DFT results

r2SCAN run on Ba2Cd3Ge (space group R-3m) finished: formation enthalpy = -0.37 eV per atom
HSE06 run on trigonal Ta2WZrSe8 (space group No. 156) (remark: doubtful: it includes the strain energy of another functional's geometry) finished: formation enthalpy = -0.92 eV per atom
LDA run on orthorhombic ordered Zr3Se1.5S0.5 (space group No. 38) (remark: doubtful: it includes the strain energy of another functional's geometry) finished: formation enthalpy = -1.20 eV per atom
r2SCAN run on Ta2SiGe3 (space group C2) finished: formation enthalpy = -0.20 eV per atom
HSE06 run on orthorhombic YZr3 (space group No. 25) (remark: doubtful: it includes the strain energy of another functional's geometry) finished: formation enthalpy = 0.07 eV per atom
r2SCAN run on monoclinic Li2CdSiS3Te (space group No. 8) finished: formation enthalpy = -1.00 eV per atom
PBEsol run on rhombohedral Zn2Al3InO8 (space group No. 166) finished: formation enthalpy = -2.37 eV per atom
PBEsol run on Ni8Al3C (space group P422) finished: formation enthalpy = -0.04 eV per atom
r2SCAN+rVV10 run on trigonal Hf2PtS3Se3 (space group No. 156) finished: formation enthalpy = -1.24 eV per atom
r2SCAN-L run on hexagonal YCu3B2 (space group No. 191) finished: formation enthalpy = 0.05 eV per atom
r2SCAN run on monoclinic Ca6SSe5 (space group No. 12) finished: formation enthalpy = -2.35 eV per atom
mBEEF run on SnPtO4 (space group Cmmm) finished: formation enthalpy = -1.23 eV per atom
r2SCAN run on trigonal In6N5As (space group No. 157) finished: formation enthalpy = -0.06 eV per atom
RPA@r2SCAN run on CaS2 (space group C2/c) finished: formation enthalpy = -1.64 eV per atom
rMS-RPBEl run on hexagonal ordered CaSe0.5Te0.5 (space group No. 187) finished: formation enthalpy = -1.71 eV per atom
SevenNet-l3i5 (machine-learned potential) run on tetragonal Ba4SbTe2I (space group No. 139) finished: formation enthalpy = -1.63 eV per atom